{"formula": "Sn2HgSe3", "sg": "C2/c", "case": "Te substituting for Se (4-fold site), 1 in 12", "xc": "WC", "calculated maximum bandgap in the neighbourhood of the Fermi energy [eV]": 0.264, "calculated energy separation between the highest filled and lowest empty states [eV]": 0.264}
{"formula": "bcc Ta(001) surface", "case": "11.5 Å thick", "xc": "r2SCAN", "average nearest-neighbor distance [angstrom]": 2.801, "film thickness measured between the outermost atomic centers [angstrom]": 9.596, "min. internuclear distance [angstrom]": 2.749}
{"formula": "SnBa2SiS6", "sg": "C2", "xc": "HSE06", "heat of formation [eV per atom]": -1.31}
{"formula": "Zr5HfN3", "sg": "Cmmm", "xc": "HISS", "electronic density of states near the Fermi level (within about 0.4 eV) [states/eV per atom]": 0.332}
{"formula": "MgRbSbBr6(11-20) surface", "sg": "P312", "case": "10.6 Å thick", "xc": "PBEsol+D3", "IP [eV]": 6.32}
{"formula": "CuAgYMg", "sg": "F-43m", "case": "neutral magnesium monovacancy, 32-atom host supercell", "xc": "LDA", "electronic density of states near the Fermi level (within about 0.4 eV) [states/eV per atom]": 0.660}
{"formula": "AlV4MgC2", "sg": "P-6m2", "xc": "EV93", "electronic density of states near the Fermi level (within about 0.2 eV) [states/eV per atom]": 0.614}
{"formula": "SrH2PbO2Br2(010) surface", "sg": "Cm", "case": "6.0 Å thick", "xc": "TM", "IP [eV]": 5.33}
{"formula": "Pt3Ti4", "sg": "R-3", "case": "neutral hydrogen at an interstitial site, 28-atom host supercell", "xc": "r2SCAN", "electronic density of states near the Fermi level (within about 0.4 eV) [states/eV per atom]": 0.958}
{"formula": "BiNi(100) surface", "sg": "Cmcm", "case": "9.2 Å thick", "xc": "HSE03+SOC", "remark": "doubtful", "electronic density of states near the Fermi level (within about 0.2 eV) [states/eV per atom]": 0.434}
{"formula": "Zn3LaN3", "sg": "P6_3/mmc", "case": "neutral zinc monovacancy (3-fold site), 42-atom host supercell", "xc": "PBEsol", "remark": "doubtful: the moment doesn't fit the electron count, so bands are partly filled on this k-mesh", "total spin moment ms of the cell [μB]": 1.5, "max. atomic spin moment ms [μB]": 0.298}
{"formula": "BiSnSbTe4", "case": "neutral tin monovacancy (site 2 of 2) in a sheet, 28-atom cell, chemical potentials of the pure elements", "xc": "r2SCAN", "remark": "doubtful", "E_f [eV]": 1.34}
{"formula": "ScI3", "case": "lutetium substitutional on scandium in a sheet, 1/8 substitution", "xc": "AM05", "CBM depth below vacuum [eV]": 3.85}
{"formula": "Sn3Pt7(110) surface", "sg": "C2/m", "case": "7.6 Å thick", "xc": "r2SCAN", "remark": "doubtful: it includes the strain energy of another functional's geometry", "specific surface energy [J/m2]": 1.41}
{"formula": "Mn2Rb3Br7(001) surface", "sg": "I4/mmm", "case": "13.6 Å thick", "xc": "PBEsol", "remark": "not the ground state", "specific surface energy [J/m2]": 0.08}
{"formula": "AlCrTaC", "sg": "P6_3mc", "xc": "HSE06", "calculated Eg [eV]": 0.00}
{"formula": "MnC2O6", "sg": "R-3", "case": "sheet, 4 layers", "xc": "r2SCAN+rVV10", "remark": "doubtful: the result may have an error that comes from the set-up or the analysis", "me* [m0]": 5.47}
{"formula": "Sn2Pd5", "sg": "Ibam", "xc": "PBEsol", "electronic density of states near the Fermi level (within about 0.4 eV) [states/eV per atom]": 0.393}
{"formula": "SrGeF6", "sg": "R-3", "case": "neutral germanium monovacancy, 32-atom host supercell", "xc": "PBEsol+U", "total spin moment ms of the cell [μB]": 2, "max. atomic spin moment ms [μB]": 0.849}
{"formula": "CoAs2O6(10-11) surface", "sg": "P-31m", "case": "9.1 Å thick", "xc": "r2SCAN+rVV10", "remark": "not the ground state", "calculated Eg [eV]": 1.61}
{"formula": "Mo2S3Te", "sg": "P2/m", "case": "sheet, 1 layer", "xc": "N12-SX", "remark": "doubtful", "CBM depth below vacuum [eV]": 4.29}
{"formula": "AgAuS4", "sg": "P2/c", "xc": "r2SCAN", "volume [Å3/atom]": 20.8}
{"formula": "In3PtY4", "sg": "P4/mmm", "xc": "HSE06", "electronic density of states near the Fermi level (within about 0.4 eV) [states/eV per atom]": 0.473}
{"formula": "Al4NiCoRu2", "sg": "P4/mmm", "case": "neutral cobalt monovacancy, 32-atom cell, chemical potentials of the pure elements", "xc": "OFR2", "remark": "doubtful: it includes the strain energy of another functional's geometry", "E_f [eV]": 1.99}
{"formula": "L12 CrPt3", "sg": "Pm-3m", "case": "Hf substituting for Pt, 1 in 24", "xc": "r2SCAN", "lattice parameter along the a axis [angstrom]": 3.913, "mean distance between the dopant and its 12 nearest neighbours [angstrom]": 2.779, "relative change in mean atomic volume [%]": 1.507}
{"formula": "ZnCuHfMg", "sg": "F-43m", "case": "neutral zinc antisite on the magnesium site, 32-atom cell, chemical potentials of the pure elements", "xc": "PBEsol", "E_f [eV]": 0.07}
{"formula": "Ga7Ni5Sc", "sg": "Imm2", "xc": "r2SCAN+rVV10", "heat of formation [eV per atom]": -0.46}
{"formula": "Ga6Y", "sg": "P4/nbm", "case": "neutral yttrium antisite on the gallium site (5-fold site), 28-atom host supercell", "xc": "r2SCAN", "average outward relaxation of the first-neighbor shell around the defect [angstrom]": 0.341, "max. displacement of host atoms [angstrom]": 0.690}
{"formula": "Au3PdLa2Ge4", "sg": "C222", "case": "copper substitutional on gold (4-fold site), 1/9 substitution", "xc": "PBEsol", "lattice parameter along the a axis [angstrom]": 6.152, "cell length b [angstrom]": 6.177, "lattice constant c [angstrom]": 10.50, "mean distance between the dopant and its 4 nearest neighbours [angstrom]": 2.443, "relative change in mean atomic volume [%]": -1.074}
{"formula": "BiPt2SbAs2", "sg": "P2_1", "xc": "MN15-L", "electronic density of states near the Fermi level (within about 0.4 eV) [states/eV per atom]": 0.183}
{"formula": "BaInBi4", "sg": "F-43m", "case": "Sb substituting for Bi, 6.25% Sb", "xc": "PBEsol", "reflectivity at 589 nm [%]": 70.82, "refractive index n (λ = 589 nm)": 2.027, "optical extinction coefficient at a wavelength of 589 nm": 4.316, "refractive index n (λ = 193 nm)": 0.551, "optical extinction coefficient at a wavelength of 193 nm": 1.894}
{"formula": "Zn3CdS3Te", "sg": "Cm", "case": "neutral interstitial tellurium, 32-atom cell, chemical potentials of the pure elements", "xc": "PBEsol", "E_f [eV]": 1.98}